At the r2SCAN+D4 level, the (0 0 1) surface plane of AcOBr [#129] shows a surface energy of 0.31 J/m².